DFT results

formula & space group & method & ΔH$_{f}$ [eV per atom] \\
\hline
Pd$_{3}$Na$_{2}$S$_{4}$ & No. 69 & r2SCAN+rVV10 & -0.67 \\
Sr(PF6)F & P4212 & DFT-r2SCAN & -3.30 \\
Ru$_{3}$LuC & No. 221 & DFT-r2SCAN & -0.28 \\
LiCaCd & Imma & DFT-PBEsol & -0.24 \\
Co2TeO6 & P-31m & r2SCAN+U & -1.11 \\
GeH$_{2}$·NH$_{3}$·H$_{2}$O & No. 4 & r2SCAN+rVV10 & -0.43 \\
TiTl$_{2}$O$_{3}$ & No. 11 & r2SCAN+rVV10 & -2.08 \\
KPtC$_{3}$N$_{3}$ & No. 5 & DFT-r2SCAN & -0.12 \\